Computed values

compound	symmetry	functional	result
tetragonal RbICl4	I4/mcm	r2SCAN+rVV10	effective mass of holes in the a–b plane 39 mₑ; mh* along c 16 mₑ
tetragonal InAsS4	I-4	r2SCAN+rVV10	effective mass of holes in the a–b plane 1.4 mₑ; mh* along c 0.91 mₑ
orthorhombic Ba2SrThSe7	Imm2	r2SCAN+rVV10	hole effective mass along b 0.61 mₑ; m*h,a 1.2 mₑ; mh* along c 7.8 mₑ
trigonal BaAgCuF6	P312	DFT-r2SCAN	effective mass of holes in the a–b plane 23 mₑ
Na3ScBr6	P-31c	r2SCAN+rVV10	effective mass of holes in the a–b plane 7.0 mₑ; mh* along c 3.4 mₑ
monoclinic C4H12CoO9	Cc	r2SCAN+U+rVV10	hole effective mass along a direction 6° from [10−1] 13 mₑ; effective mass of holes at 27° to the bc-plane normal 23 mₑ
monoclinic KNa2In3Cl6	C2/m	r2SCAN+rVV10	mh* (16° from c) 4.4 mₑ; hole effective mass along b 8.6 mₑ; effective mass of holes at 16° to the bc-plane normal 9.6 mₑ
monoclinic Cs2US3	C2/m	r2SCAN+rVV10	m*h,a 1.8 mₑ
tetragonal Tl2AgZnF6	I4/mmm	DFT-r2SCAN	effective mass of holes in the a–b plane 1.7 mₑ; mh* along c 0.90 mₑ
trigonal Cs3Sb2Br6Cl3	P-3m1	r2SCAN+rVV10	effective mass of holes in the a–b plane 2.0 mₑ; mh* along c 0.41 mₑ
tetragonal NaLaCd2O4	I4/mmm	DFT-r2SCAN	effective mass of holes in the a–b plane 1.4 mₑ; mh* along c 0.60 mₑ
tetragonal Tl3PdF6	I4/m	DFT-r2SCAN	effective mass of holes in the a–b plane 2.2 mₑ; mh* along c 0.49 mₑ